LC-ωPBE-D3(BJ)/SMD//B3LYP-D4 gives the Si–H oxidation reaction of SiH3-H with the ClO⁻ ion in aqueous solution (with 3 extra water molecules treated explicitly, 1 mol L⁻¹ etchant, oxidation via a multistep mechanism) (remark: this method missed its lab check; the change with temperature is unreliable; only the oxidant's O transfer was searched, and its Cl transfer may be much faster) a log10(k_Eyring/s⁻¹) per bond at 80 °C with 1 mol/L etchant of -5.9.
LC-ωPBE-D3(BJ)/SMD//B3LYP-D4 predicts that the aqueous cleavage of the Zn-O bond of Zn(OH)(H2O)2-OGa(OH)2(H2O) (a cluster model of an oxide of In, Ga, Zn or Sn, such as IGZO or ITO) by HF with H3O⁺ (with 3 extra waters treated explicitly, 1 mol L⁻¹ preassembled etchant, metal first coordinates the incoming group) (remark: this method missed its lab check; the change with temperature is unreliable; the metal has fewer neighbors than in many solids, so may react far more easily than its film; the metal may hold too few waters; ωB97M-V's barriers on metals are below measured ones; forms with a further bridge, which can be much lower, were left out) has a log10(k_Eyring/s⁻¹) per bond at 80 °C with 1 mol/L pre-associated etchant of 8.0.
r2SCAN-D4/SMD//B3LYP-D4 predicts that the aqueous cleavage of the Si-N bond of Si(OH)3-N(CH3)SiH3 (a cluster model of SiCN) by H3PO4 (3 further explicit waters, etchant at 1 mol/L, associative path) (remark: this method missed its lab check; the change with temperature is unreliable; ωB97M-V's Si-N barriers are far below those from measured etch rates) has a log10(k_Eyring/s⁻¹) per bond at 80 °C with 1 mol/L etchant of 7.1 and a log10(k_Eyring/s⁻¹) per bond at 160 °C with 1 mol/L etchant of 6.0.
ωB97M-V/C-PCM//B3LYP-D4 predicts that rupture of the silicon–carbon bond of the low-k organosilicate model compound Si(OSiH3)(OH)2-CH3 by the combined action of HF and H3O⁺ in an aqueous medium (associative reaction path, 1 M etchant as a preformed complex, 3 added explicit waters) (remark: this method missed its lab check; the change with temperature is unreliable) has a log10(k_Eyring/s⁻¹) per bond at 80 °C with 1 mol/L pre-associated etchant of -12.0.